With LAK + Boltzmann transport with a constant mean free path, we obtain for Cu₄Pd (P4₂/m) (structure optimized with r2SCAN) (remark: the same calculation in r2SCAN missed its lab check) an apparent carrier density from the size of the mean Hall coefficient at 295 K of 26.2 ×10²² cm⁻³ and a Hall mobility at 295 K per nm of mean free path of 0.246 cm²/(V s).

Calculations on the reaction O-H* + SiMe3(NHSiMe3) → O-SiMe3* + SiMe3(NH2) (SiMe3(NHSiMe3) = hexamethyldisilazane) on methylated amorphous SiO₂ with 2.8 Si-CH₃/nm² and 1.4 OH/nm² (model of SiOCH) (1.45 nm² surface unit cell) with r²SCAN+rVV10 (remark: not checked against measurements; one patch of a glass that a learned potential made; the slab may have a lower form) yield a reaction energy (from the separated reactants to the adsorbed products) of -1.26 eV, a reaction energy (from the separated reactants to the separated products) of -0.82 eV and a desorption energy of the gaseous product of 0.44 eV.

With RPBE//rev-vdW-DF2, we obtain for the elementary step MoCl₅* → MoCl₄* + Cl* on Cl-covered Mo(110) with 8.0 preadsorbed Cl atoms per nm² (1.12 nm² surface supercell) (remark: the layer rearranges into a higher form than its reference, and a lower one may exist; an adsorbed state may be short-lived; the barrier may be too high, as the path starts above the reactants' lowest state; the barrier may be too low, as DFT didn't follow the whole path; the reactant is unbound in this method, so this means little; the top lies below the separated reactants or products) an activation barrier from the adsorbed reactant of 0.94 eV.

Calculations on Re substituting for Hf in free-standing monolayer 1T-HfS₂ with r²SCAN+rVV10 (remark: such values missed their lab check) yield a transition level above valence band (0/-1) of 1.51 eV, a transition level below conduction band (0/-1) of 0.12 eV, a transition level relative to the vacuum level (0/-1) of -5.20 eV, a transition level above valence band (-1/-2) of 1.97 eV, a transition level below conduction band (-1/-2) of -0.34 eV and a transition level relative to the vacuum level (-1/-2) of -4.74 eV.